r²SCAN shifted to the HSE06 gap predicts that Sr3ScRhO6 (strontium scandium rhodium oxide) (R-3c, No. 167) has a zero-frequency electronic refractive index of 2.05, an ion-clamped dielectric constant of 4.19, an index of refraction n for 589 nm light of 2.09, a static electronic birefringence of 0.148, a birefringence (λ = 589 nm) of 0.167 and a reciprocal dispersive power of 31.
r²SCAN+U shifted to the HSE06 gap predicts that BaNiF5 (barium nickel fluoride) (Immm, No. 71) has a zero-frequency electronic refractive index of 1.66, an ion-clamped dielectric constant of 2.76, an index of refraction n for 589 nm light of 1.69, a static electronic birefringence of 0.112, a birefringence (λ = 589 nm) of 0.122 and a reciprocal dispersive power of 30.
r²SCAN+U shifted to the HSE06 gap predicts that Ba2CmWO6 (C2/m, No. 12) has a zero-frequency electronic refractive index of 2.25, an ion-clamped dielectric constant of 5.08, an index of refraction n for 589 nm light of 2.41, a static electronic birefringence of 0.049, a birefringence (λ = 589 nm) of 0.099 and a direct absorption onset at α = 1 μm⁻¹ of 2.31 eV.
r²SCAN+rVV10 shifted to the HSE06 gap predicts that C18H24CuN2O16S2 (P-1) has a zero-frequency electronic refractive index of 1.64, an ion-clamped dielectric constant of 2.70, an index of refraction n for 589 nm light of 1.66, a static electronic birefringence of 0.193, a birefringence (λ = 589 nm) of 0.206 and a reciprocal dispersive power of 46.
r²SCAN+rVV10 shifted to the HSE06 gap predicts that K2USb2Se6 (C2/m) has a zero-frequency electronic refractive index of 2.65, an ion-clamped dielectric constant of 7.03, an index of refraction n for 589 nm light of 2.90, a static electronic birefringence of 0.411, a birefringence (λ = 589 nm) of 0.587 and a direct absorption onset at α = 1 μm⁻¹ of 2.53 eV.
r²SCAN shifted to the HSE06 gap+SOC predicts that PbScInCl6 (lead scandium indium chloride) (P312, No. 149) has a zero-frequency electronic refractive index of 1.94, an ion-clamped dielectric constant of 3.78, an index of refraction n for 589 nm light of 2.02, a static electronic birefringence of 0.060, a birefringence (λ = 589 nm) of 0.069 and a reciprocal dispersive power of 17.
r²SCAN shifted to the HSE06 gap gives CoCN2 (P63/mmc, No. 194) a zero-frequency electronic refractive index of 2.33, an ion-clamped dielectric constant of 5.43, an index of refraction n for 589 nm light of 2.45, a static electronic birefringence of 0.927, a birefringence (λ = 589 nm) of 1.018 and a reciprocal dispersive power of 13.
r²SCAN shifted to the HSE06 gap predicts that CaPtTeO6 (P-31c, No. 163) has a zero-frequency electronic refractive index of 2.04, an ion-clamped dielectric constant of 4.16, an index of refraction n for 589 nm light of 2.09, a static electronic birefringence of 0.184, a birefringence (λ = 589 nm) of 0.208 and a reciprocal dispersive power of 28.
r²SCAN+rVV10 shifted to the HSE06 gap predicts that Tl3Ce2NpS6 (C2/m) has a zero-frequency electronic refractive index of 2.46, an ion-clamped dielectric constant of 6.05, an index of refraction n for 589 nm light of 2.62, a static electronic birefringence of 0.069, a birefringence (λ = 589 nm) of 0.124 and a direct absorption onset at α = 1 μm⁻¹ of 2.51 eV.
r²SCAN+U shifted to the HSE06 gap gives UMoO5 (uranium molybdenum oxide) (Pcca, No. 54) a zero-frequency electronic refractive index of 2.34, an ion-clamped dielectric constant of 5.46, an index of refraction n for 589 nm light of 2.66, a static electronic birefringence of 0.079, a birefringence (λ = 589 nm) of 0.270 and a direct absorption onset at α = 1 μm⁻¹ of 2.15 eV.
r²SCAN+rVV10 shifted to the HSE06 gap gives Sc2Te3 (scandium telluride) (C2/c, No. 15) a zero-frequency electronic refractive index of 3.41, an ion-clamped dielectric constant of 11.6, an index of refraction n for 589 nm light of 4.29, a static electronic birefringence of 0.083, a birefringence (λ = 589 nm) of 0.883 and a direct absorption onset at α = 1 μm⁻¹ of 1.39 eV.
r²SCAN+U shifted to the HSE06 gap gives Ca2VO4 (calcium vanadium oxide) (Pbam, No. 55) a zero-frequency electronic refractive index of 2.04, an ion-clamped dielectric constant of 4.15, an index of refraction n for 589 nm light of 2.09, a static electronic birefringence of 0.102, a birefringence (λ = 589 nm) of 0.114 and a reciprocal dispersive power of 26.
r²SCAN+U shifted to the HSE06 gap predicts that Sr2InUO6 (strontium indium uranium oxide) (P21/c, No. 14) has a zero-frequency electronic refractive index of 1.95, an ion-clamped dielectric constant of 3.82, an index of refraction n for 589 nm light of 1.99, a static electronic birefringence of 0.014, a birefringence (λ = 589 nm) of 0.014 and a reciprocal dispersive power of 39.
r²SCAN shifted to the HSE06 gap+SOC gives Cs4PbU3S12 (cesium lead uranium sulfide) (Im-3m, No. 229) a zero-frequency electronic refractive index of 3.20, an ion-clamped dielectric constant of 10.3, an index of refraction n for 589 nm light of 2.85, a direct absorption onset at α = 1 μm⁻¹ of 0.96 eV, a calculated absorption onset relative to the band gap of 0.01 eV and a direct absorption onset at α = 10 μm⁻¹ of 1.08 eV.
r²SCAN shifted to the HSE06 gap gives MgCdZn2O4 (magnesium cadmium zinc oxide) (I-42m, No. 121) a zero-frequency electronic refractive index of 1.93, an ion-clamped dielectric constant of 3.72, an index of refraction n for 589 nm light of 2.04, a static electronic birefringence of 0.011, a birefringence (λ = 589 nm) of 0.003 and a direct absorption onset at α = 1 μm⁻¹ of 2.52 eV.
r²SCAN+rVV10 shifted to the HSE06 gap predicts that Tl2OsBr4F2 (C2/m, No. 12) has a zero-frequency electronic refractive index of 2.21, an ion-clamped dielectric constant of 4.89, an index of refraction n for 589 nm light of 2.45, a static electronic birefringence of 0.259, a birefringence (λ = 589 nm) of 0.479 and a direct absorption onset at α = 1 μm⁻¹ of 2.09 eV.
r²SCAN+rVV10 shifted to the HSE06 gap gives C13H16N2S (P-1, No. 2) a zero-frequency electronic refractive index of 1.75, an ion-clamped dielectric constant of 3.08, an index of refraction n for 589 nm light of 1.80, a static electronic birefringence of 0.196, a birefringence (λ = 589 nm) of 0.221 and a reciprocal dispersive power of 25.
r²SCAN shifted to the HSE06 gap predicts that BiCd2SbO6 (R3, No. 146) has a zero-frequency electronic refractive index of 2.18, an ion-clamped dielectric constant of 4.75, an index of refraction n for 589 nm light of 2.27, a static electronic birefringence of 0.048, a birefringence (λ = 589 nm) of 0.049 and a reciprocal dispersive power of 17.
r²SCAN shifted to the HSE06 gap predicts that Ra2MgPuO6 (Fm-3m) has a zero-frequency electronic refractive index of 2.07, an ion-clamped dielectric constant of 4.29, an index of refraction n for 589 nm light of 2.14, a direct absorption onset at α = 1 μm⁻¹ of 2.81 eV, a calculated absorption onset relative to the band gap of 0.10 eV and a direct absorption onset at α = 10 μm⁻¹ of 3.93 eV.
r²SCAN+rVV10 shifted to the HSE06 gap gives SnSeS (C2/m, No. 12) a zero-frequency electronic refractive index of 2.77, an ion-clamped dielectric constant of 7.66, an index of refraction n for 589 nm light of 3.04, a static electronic birefringence of 0.179, a birefringence (λ = 589 nm) of 0.220 and a direct absorption onset at α = 1 μm⁻¹ of 1.97 eV.
r²SCAN shifted to the HSE06 gap predicts that BeP2O6 (C2221, No. 20) has a zero-frequency electronic refractive index of 1.52, an ion-clamped dielectric constant of 2.30, an index of refraction n for 589 nm light of 1.53, a static electronic birefringence of 0.015, a birefringence (λ = 589 nm) of 0.016 and a reciprocal dispersive power of 91.
r²SCAN shifted to the HSE06 gap gives LiMo2SbO8 (C2/c, No. 15) a zero-frequency electronic refractive index of 2.33, an ion-clamped dielectric constant of 5.44, an index of refraction n for 589 nm light of 2.45, a static electronic birefringence of 0.212, a birefringence (λ = 589 nm) of 0.246 and a reciprocal dispersive power of 14.
r²SCAN+rVV10 shifted to the HSE06 gap gives P11H3 (Cm) a zero-frequency electronic refractive index of 2.72, an ion-clamped dielectric constant of 7.40, an index of refraction n for 589 nm light of 3.00, a static electronic birefringence of 0.164, a birefringence (λ = 589 nm) of 0.259 and a direct absorption onset at α = 1 μm⁻¹ of 2.25 eV.
r²SCAN+rVV10 shifted to the HSE06 gap gives Rb2(SH)Br (P21/m, No. 11) a zero-frequency electronic refractive index of 1.64, an ion-clamped dielectric constant of 2.69, an index of refraction n for 589 nm light of 1.67, a static electronic birefringence of 0.004, a birefringence (λ = 589 nm) of 0.007 and a reciprocal dispersive power of 33.
r²SCAN shifted to the HSE06 gap gives Sr2PdRhO6 (strontium palladium rhodium oxide) (C2/m, No. 12) a zero-frequency electronic refractive index of 3.95, an ion-clamped dielectric constant of 15.6, an index of refraction n for 589 nm light of 4.17, a static electronic birefringence of 0.523, a birefringence (λ = 589 nm) of 0.521 and a direct absorption onset at α = 1 μm⁻¹ of 1.34 eV.
r²SCAN shifted to the HSE06 gap predicts that SrZr(AsO4)2 (C2/m) has a zero-frequency electronic refractive index of 1.74, an ion-clamped dielectric constant of 3.03, an index of refraction n for 589 nm light of 1.76, a static electronic birefringence of 0.046, a birefringence (λ = 589 nm) of 0.048 and a reciprocal dispersive power of 48.
r²SCAN shifted to the HSE06 gap gives SrCu(CO3)2 (P-1, No. 2) a zero-frequency electronic refractive index of 1.69, an ion-clamped dielectric constant of 2.86, an index of refraction n for 589 nm light of 1.72, a static electronic birefringence of 0.242, a birefringence (λ = 589 nm) of 0.266 and a reciprocal dispersive power of 36.
r²SCAN+rVV10 shifted to the HSE06 gap predicts that Ag2CuVTe4 (silver copper vanadium telluride) (P-42m, No. 111) has a zero-frequency electronic refractive index of 3.18, an ion-clamped dielectric constant of 10.1, an index of refraction n for 589 nm light of 3.36, a static electronic birefringence of 0.172, a birefringence (λ = 589 nm) of 0.902 and a direct absorption onset at α = 1 μm⁻¹ of 1.54 eV.
r²SCAN shifted to the HSE06 gap gives LiAc4CuO8 (lithium actinium copper oxide) (Cmmm, No. 65) a zero-frequency electronic refractive index of 2.10, an ion-clamped dielectric constant of 4.43, an index of refraction n for 589 nm light of 2.35, a static electronic birefringence of 0.183, a birefringence (λ = 589 nm) of 0.367 and a direct absorption onset at α = 1 μm⁻¹ of 2.00 eV.
r²SCAN shifted to the HSE06 gap gives Ba2CuO2Cl (R-3m, No. 166) a zero-frequency electronic refractive index of 1.82, an ion-clamped dielectric constant of 3.33, an index of refraction n for 589 nm light of 1.87, a static electronic birefringence of 0.069, a birefringence (λ = 589 nm) of 0.085 and a reciprocal dispersive power of 22.
r²SCAN+rVV10 shifted to the HSE06 gap predicts that K3Bi2InS6 (potassium bismuth indium sulfide) (C2/m, No. 12) has a zero-frequency electronic refractive index of 2.60, an ion-clamped dielectric constant of 6.76, an index of refraction n for 589 nm light of 2.84, a static electronic birefringence of 0.229, a birefringence (λ = 589 nm) of 0.320 and a direct absorption onset at α = 1 μm⁻¹ of 3.00 eV.
r²SCAN+rVV10 shifted to the HSE06 gap gives Ga2Te3 (I41md) a zero-frequency electronic refractive index of 2.74, an ion-clamped dielectric constant of 7.48, an index of refraction n for 589 nm light of 3.12, a static electronic birefringence of 0.038, a birefringence (λ = 589 nm) of 0.152 and a direct absorption onset at α = 1 μm⁻¹ of 2.08 eV.